Computed values

formula  system  method  remark  mean energy of reaction for building up this coverage from zero [eV]  average reaction energy from 2.4 per nm² to this coverage [eV]
Ge(111):H, one H on each top Ge atom, after substituting F for 4.8 H per nm²  reaction H(surface) + HF(g) → F(surface) + H2(g), simulation cell with a 1.25 nm² cross-section parallel to the surface  r2SCAN+rVV10  this method missed its lab check on metals  -0.34  -0.29